Calculated properties

Q: What does a learned potential, on a structure that the potential relaxed and DFT didn't give for Ni$_{2}$Bi$_{3}$Ag$_{2}$Na$_{3}$O$_{12}$ (Cm, no. 8)?
A: The V$_{MLIP}$ (MLIP-relaxed geometry, not DFT-relaxed) is 13.76 A^3/atom, the E$_{f}$ (MLIP energy and geometry, not DFT-relaxed) is -1.038 eV atom⁻¹ and the energy relative to competing phases from a machine-learning potential, on a geometry optimized with the potential but not with DFT is 76 meV/atom.

Q: What does r2SCAN meta-GGA give for SnTlS$_{2}$ (R$\bar{3}$, no. 148)?
A: The crystal density is 6.41 g/cm³, the ΔE vs. competing phases is 61 meV/atom, the cohesive energy E$_{c}$ is 3.25 eV atom⁻¹ and the total density of states (TDOS) at E$_{F}$ is 0.35 per eV per atom.

Q: What does r²SCAN+rVV10 give for CsC$_{2}$N$_{3}$ (cesium dicyanamide) (P$\bar{6}$2m, no. 189)?
A: The crystal density is 3.47 g/cm³, the ΔE vs. competing phases is 7 meV/atom and the cohesive energy E$_{c}$ is 5.37 eV atom⁻¹.

Task: estimate the r²SCAN linear response, mean field result for FeLuO$_{3}$ (R3c, no. 161).
Answer: mean-field T_N from linear-response exchange constants 863 K

Task: estimate the GGA-PBE result for Sn$_{4}$Rh (R$\bar{3}$m, no. 166).
Answer: heat of formation -0.18 eV atom⁻¹

Task: estimate the r2SCAN meta-GGA result for Sn$_{7}$Pb$_{2}$Cs$_{4}$ (Imm2, no. 44).
Answer: net magnetic moment μ 0.00 μB per atom

Task: estimate the r²SCAN+rVV10 result for ZnCuK$_{2}$Sb$_{2}$ (P$\bar{6}$m2, no. 187).
Answer: bulk modulus B 32 GPa

Task: estimate the r2SCAN meta-GGA result for tetragonal TlInSe2 (I4/mcm).
Answer: net magnetic moment μ 0.00 μB per atom

Q: What does DD-r²SCANH give for BeCN$_{2}$ (R3m, no. 160)?
A: The calculated energy band gap is 5.50 eV.

Task: estimate the r2SCAN meta-GGA result for LaIrBH (P4/nmm).
Answer: modulus of elasticity in shear 72 GPa and Young's modulus 179 GPa

Task: estimate the r²SCAN+rVV10 result for Ac4Te5S (P21/m).
Answer: ΔE vs. competing phases 56 meV/atom

Task: estimate the r²SCAN+U result for rhombohedral BaTiO3 (R3m).
Answer: heat of formation -3.41 eV atom⁻¹
In experiments on BaTiO3 (P4mm), the formation enthalpy is -1659.8 kJ/mol (298 K).

Q: What does r²SCAN+U give for MnCuRbF$_{6}$ (C2/m, no. 12)?
A: The highest magnetic moment on any atom is 3.30 Bohr magnetons, the saturation magnetization is 0.25 T and the FM stabilisation energy against the most favourable competing order is -21 meV per magnetic atom.

Q: What does GGA-PBE give for CuF$_{3}$ (copper(III) fluoride) (P6$_{3}$22, no. 182)?
A: The net magnetic moment μ is 0.00 μB per atom.

Task: estimate the rev-vdW-DF2 result for AgCO$_{3}$ (C2/c, no. 15).
Answer: calculated energy band gap 0.00 eV

Task: estimate the r2SCAN meta-GGA result for W$_{3}$P (I$\bar{4}$, no. 82).
Answer: crystal density 16.54 g/cm³, ΔE vs. competing phases 103 meV/atom, cohesive energy E$_{c}$ 6.93 eV atom⁻¹ and total density of states (TDOS) at E$_{F}$ 0.49 per eV per atom

Task: estimate the r2SCAN meta-GGA result for InCo$_{2}$LuO$_{6}$ (P2$_{1}$/m, no. 11) (NSP calculation).
Answer: crystal density 8.49 g/cm³ and cohesive energy E$_{c}$ 5.37 eV atom⁻¹

Task: estimate the HSE06 hybrid DFT result for TlOF (thallium oxyfluoride) (Imm2, no. 44).
Answer: calculated energy band gap 1.04 eV

Task: estimate the r²SCAN+rVV10 result for perovskite barium zirconium sulfide.
Answer: reaction energy for loss of sulfur as a solid 2.06 eV atom⁻¹ and weight loss as sulfur in the first decomposition step 3.3 %

Task: estimate the HSE06 under pressure (with r²SCAN's cells and pressures) result for Ca$_{8}$Se$_{7}$ (Fm$\bar{3}$m, no. 225).
Answer: derivative of the minimum direct HSE06 bandgap with respect to ln V -0.40 eV

Q: What does r2SCAN meta-GGA give for RuCrBa$_{2}$O$_{6}$ (R$\bar{3}$m, no. 166)?
A: The calculated E$_{g}$^dir is 0.76 eV.

Q: What does r2SCAN meta-GGA give for Lu3Ni3Pb4 (I-43d)?
A: The volume is 21.7 A^3/atom.

Q: What does r2SCAN meta-GGA give for Ba3Rh9Zn2In4 (Cmmm)?
A: The bulk modulus B is 109 GPa.

Q: What does r²SCAN+U give for IrTiNiO$_{6}$ (P312, no. 149)?
A: The highest magnetic moment on any atom is 1.61 Bohr magnetons, the saturation magnetization is 0.00 T, the absolute value of the spin polarization at E$_{F}$ is 0.0 % and the FM stabilisation energy against the most favourable competing order is -74 meV per magnetic atom.